Q: What does PBEsol ΔSCF on r²SCAN+rVV10 geometries give for a surface O atom (bonded to 4 Hf; 2.8 Å below the surface's top heavy atom; one of 6 alike) of hydroxylated (-111) surface of monoclinic HfO2 with 2.3 terminal and 2.3 bridging OH groups per nm² (remark: its lab check passed, but had no case like this)?
A: The vacuum-referenced O 1s core-level binding energy calibrated against one experimental peak is 535.64 eV and the ΔBE(O 1s) vs. the substrate peak is 0.30 eV.